In experiments on Ga2O3 (β, C2/m) at ambient pressure, the thermal conductivity is 21 W/(m K). When monoclinic Ga₂O₃ (external pressure of 10 GPa) is calculated with GGA-PBEsol, the lowest optical phonon at the zone centre (negative if imaginary) is 103.1 cm⁻¹, the mean lattice thermal conductivity at 300 K is 20.44 W/(m K) and the mean lattice thermal conductivity at 300 K with a single isotope of each element is 20.69 W/(m K).